Calculated properties

Compound  Space group  System  Method  Remark  Result
Al₃Ru₂  I4/mmm  Cu in solid solution, chemical potentials bounded by the elemental phases or spontaneous vacancy formation, competing compounds not considered  RPBE on r2SCAN geometries  the same calculation in r2SCAN missed its lab check; this route is in doubt  equilibrium activation energy Q for diffusion via Ru vacancies in the Ru-rich limit, measured from its lowest-energy site 5.69 eV; Q (V_Al mechanism, equilibrium, Ru-rich, from the most stable site) 2.55 eV; Q (V_Ru mechanism, equilibrium, Al-rich, from the most stable site) 3.39 eV; equilibrium activation energy Q for diffusion via Al vacancies in the Al-rich limit, measured from its lowest-energy site 5.87 eV
TiRu  Pm3̄m  Sc in solid solution, chemical potentials bounded by the elemental phases or spontaneous vacancy formation, competing compounds not considered  PBEsol on r2SCAN geometries  the same calculation in r2SCAN missed its lab check; may not be converged with the cell's size; this route is in doubt  equilibrium activation energy Q for diffusion via Ru vacancies in the Ru-rich limit, measured from its lowest-energy site 10.33 eV; Q (V_Ru mechanism, equilibrium, Ti-rich, from the most stable site) 5.80 eV
AlRu  Pm3̄m  Bi in solid solution, chemical potentials bounded by the elemental phases or spontaneous vacancy formation, competing compounds not considered  RPBE on r2SCAN geometries  the same calculation in r2SCAN missed its lab check; may not be converged with the cell's size; this route is in doubt  equilibrium activation energy Q for diffusion via Ru vacancies in the Ru-rich limit, measured from its lowest-energy site 4.66 eV; Q (V_Ru mechanism, equilibrium, Al-rich, from the most stable site) 2.34 eV